r2SCAN ΔSCF on r2SCAN+rVV10 geometries gives a surface Zr atom (bonded to 6 O, and to N of the adsorbate; 1.6 Å below the adsorbate-free surface's top heavy atom) beside intact adsorbed SiH2(NHtBu)2 on OH-terminated m-ZrO$_2$($\bar{1}$11) (4.5 bridging OH nm⁻²) (areal coverage of 0.75 per square nanometer) (remark: its lab check passed, but had no case like this; a bond of the surface opens; less sure for a transition metal in a compound) a Zr 3d5/2 binding energy shift relative to the substrate peak of -0.19 eV, a Zr 3d5/2 CLS in the initial-state approximation, relative to the substrate peak of -0.23 eV and a relaxation contribution to the Zr 3d5/2 chemical shift with respect to the substrate peak of 0.04 eV.